First-principles data

* Ru5AuGa6 [Immm], neutral Ga vacancy (next to 1 Au, 6 Ga and 7 Ru), 24-atom cell: r2SCAN+SOC mean density of states in a window of roughly ±0.4 eV centred on E_F 0.740 states/eV per atom
* RuTlOCl4, neutral Tl vacancy in a sheet, 28-atom cell: r2SCAN+SOC mean density of states in a window of roughly ±0.4 eV centred on E_F 0.443 states/eV per atom
* rhombohedral Ti₂PS₂ [R3̄m], substitutional hafnium impurity at the titanium site, 1 in every 14 substituted: HSE06+D3(BJ) mean density of states in a window of roughly ±0.4 eV centred on E_F 0.321 states/eV per atom
* monoclinic Pd₂NiAg₃Sn₂ [Pm], substitutional platinum impurity at the palladium site (site 2 of 2), 1 in every 8 substituted: r2SCAN+SOC mean density of states in a window of roughly ±0.4 eV centred on E_F 0.460 states/eV per atom
* tetragonal MgTaIr₂ [P4/mmm], neutral tantalum on the iridium site, 32-atom supercell: LDA mean density of states in a window of roughly ±0.4 eV centred on E_F 0.606 states/eV per atom
* cubic UAs [Pm3̄m]: r2SCAN mean density of states in a window of roughly ±0.4 eV centred on E_F 1.060 states/eV per atom, spin polarisation near the Fermi level 92.76 %, max. atomic spin moment m_s 2.593 μB; vs experiment: UAs (phase not stated): ordered moment = 1.93 μB (for U, 78 K, neutron diffraction)
* tetragonal Sr₂MgGa₃Sn₄ [P4̄m2], neutral vacancy on the tin sublattice (site 3 of 3), 30-atom supercell: r2SCAN+SOC (remark: doubtful: a label or description may not fit the structure that was computed) mean density of states in a window of roughly ±0.4 eV centred on E_F 0.382 states/eV per atom
* Au2InBSe4 [I-4]: SCAN+rVV10 mean density of states in a window of roughly ±0.4 eV centred on E_F 0.164 states/eV per atom